Ni2PdPtSiGe3 (space group No. 6), uniaxial [001] strain of -2.4%, laterally clamped / optB88-vdW / DOS near EF (about ±0.2 eV): 0.327 states/eV per atom / strain energy: 4.898 meV/atom / uniaxial stress (+ tensile, − compressive): -4.574 GPa
AsTlF6 (space group No. 148) / DFT-PBEsol / calculated electronic band gap: 1.00 eV
nitrogen(IV) oxide (space group No. 2), at 6 GPa / HSE06+BSE / Eb (lowest direct exciton): 2.933 eV
InPtTi6 (space group No. 200), at 6 GPa / PBEsol+DMFT / largest long-lived d-shell local moment in the paramagnetic state: 0.221 Bohr magnetons / largest instantaneous d-electron local moment: 1.659 Bohr magnetons / quasiparticle mass enhancement 1/Z: 1.221
GaAgSTe (space group No. 160) / rev-vdW-DF2 (remark: without LO-TO splitting) / highest phonon wavenumber at q = 0 (without LO–TO splitting): 214 cm-1
Ba5P2OSe (space group P4/mmm) / revTPSS / electron band mass: 0.30 m_e
Cu2PtMn (space group No. 123), at 10 GPa / PBEsol+DMFT / largest long-lived d-shell local moment in the paramagnetic state: 3.785 Bohr magnetons / largest instantaneous d-electron local moment: 3.893 Bohr magnetons
InB5P3As3 (space group No. 8), shear strain of +4.5% between the [100] and [010] directions / DFT-r2SCAN / average distance from each atom to its closest neighbor: 2.041 Å / shortest bond length from As to its first coordination sphere: 2.010 Å / first-shell As bond distance (max.): 2.498 Å
cotunnite (plumbous chloride), shear strain of +2.25% between the [010] and [100] directions / DFT-r2SCAN (remark: without LO-TO splitting) / highest phonon wavenumber at q = 0 (without LO–TO splitting): 223 cm-1
Ru5Mo (space group No. 65), at 6 GPa / DFT-r2SCAN / average volume per atom: 13.7 Å3/atom
C11H20N2Te3 (space group P1) / HSE06+D3(BJ) / calculated electronic band gap: 1.90 eV
Al4CuTi5 (space group No. 123) / DFT-r2SCAN / average volume per atom: 15.6 Å3/atom